tetragonal Ta₂Ru₃In in P4/mmm, neutral In-site vacancy, 24-atom cell, from the pure elements / r2SCAN+SOC / formation energy: 1.17 eV